Calculations on hexagonal Mo4GaGeC2 in P-6m2 with DFT (PBEsol) yield a volume of 13 Å³ per atom.